Simulation summary

formula; space group; case; method; remark; result
titanium disilicide; Cmcm, orthorhombic; Br bound to the Ti vacancy, relative to the defect-free crystal, Br adjacent to 8 Si, HBr as Br source and H2 as by-product, pure Ti as reservoir for the removed Ti; PBEsol on rescaled r²SCAN geometries; not checked against measurements; "E_sol (no ZPE) 7.10 eV; ZPE-corrected solution energy (ZPE from r2SCAN) 7.10 eV"
zirconium disilicide; Cmcm, orthorhombic; gallium substitutional on silicon, lowest-energy inequivalent site; DFT (r2SCAN); not checked against measurements; Ga impurity formation energy, referenced to bulk Ga and bulk Si -0.17 eV
amorphous GeSe2; -; one H2O molecule, at one cell's lowest site, centred 2.52 Å from the nearest atom of the undisturbed glass, closest contact O to Ge 1.98 Å; PBE0-D3(BJ) on r²SCAN+rVV10 geometries; "not checked against measurements; a learned potential made the glass; bonds of the glass change"; insertion energy (from the gas phase, negative when bound) -0.56 eV
vanadium interstitial in amorphous Cu50Zr50; -; starting positions at the largest voids, after relaxation, mean over sites; RPBE on r²SCAN geometries; "not checked against measurements; a learned potential made the glass"; "insertion energy relative to bulk V 0.83 eV; solution energy at the saddle point of the lowest-barrier hop, relative to bulk V 1.46 eV"
V2N; P-31m; F trapped at a vacancy of N, the lowest of the inequivalent N sites, F next to 6 V, including the vacancy's formation, F taken from HF with release of H2, removed N referred to the pure element; r²SCAN+rVV10 on rescaled r²SCAN geometries; not checked against measurements; "E_sol (no ZPE) 4.81 eV; ZPE-corrected solution energy (ZPE from r2SCAN) 4.76 eV"
rhodium aluminide; Pm-3m, cubic; P bound to the Rh vacancy, P coordinated by 8 Al and 6 Rh, vacancy formation energy included, P referenced to P2 gas and removed Rh to elemental Rh; r²SCAN+rVV10 on rescaled r²SCAN geometries; not checked against measurements; "E_sol (no ZPE) 2.67 eV; ZPE-corrected solution energy (ZPE from r2SCAN) 2.68 eV"
molybdenum monocarbide; P-6m2, hexagonal; tin substitutional on molybdenum; DFT (r2SCAN); not checked against measurements; Sn impurity formation energy, referenced to bulk Sn and bulk Mo 5.35 eV
ditantalum nitride; P-31m, trigonal; indium substitutional on nitrogen, lowest-energy inequivalent site; DFT (r2SCAN); not checked against measurements; heat of solution of indium (references: bulk In, N2) 10.44 eV
Nb4N3; I4/mmm; Os on Nb's site, the lowest of the inequivalent sites; DFT (r2SCAN); not checked against measurements; Os impurity formation energy, referenced to bulk Os and bulk Nb 3.07 eV
an extra W atom in organosilicate glass (SiCOH) with CH2 as a quarter of its bridges; -; charge +1, Fermi level at mid-gap, mean over cells' lowest sites; r²SCAN+rVV10 on r²SCAN geometries; "not checked against measurements; the glass is a bond-switching model"; "insertion energy relative to bulk W 5.62 eV; solution energy relative to an isolated W atom -2.74 eV"
amorphous Al3O3N; -; one triplet O2 molecule, at one cell's lowest site, centred 2.15 Å from the nearest atom of the undisturbed glass, closest contact O to Al 1.95 Å; PBE0-D3(BJ) on r²SCAN+rVV10 geometries; "not checked against measurements; a learned potential made the glass; bonds of the glass change; the search can miss sites where the gas takes an electron or reacts; the gas is partly an ion, which semilocal DFT favours; some of the gas's spin passes to the glass"; insertion energy (from the gas phase, negative when bound) 1.40 eV
In_i in amorphous La2Si2O7; -; in charge state +2, EF = (E_VBM + E_CBM)/2, averaged over the most favourable site per cell; r²SCAN+rVV10 on r²SCAN geometries; "not checked against measurements; a learned potential made the glass"; "insertion energy relative to bulk In 0.68 eV; solution energy relative to an isolated In atom -1.97 eV"